DFT results

Task: estimate the r2SCAN+U result for hexagonal AgCuO₂ in P6₃/mmc, No. 194.
Answer: mean net atomic charge of Ag from Bader analysis 0.56 e, mean net atomic charge of Cu from Bader analysis 1.41 e and mean net atomic charge of O from Bader analysis -0.99 e

Q: What does r2SCAN+rVV10 give for monoclinic VPS₄ in C2/m, No. 12?
A: The mean net atomic charge of V from Bader analysis is 1.54 e, the mean net atomic charge of P from Bader analysis is 1.48 e and the mean net atomic charge of S from Bader analysis is -0.75 e.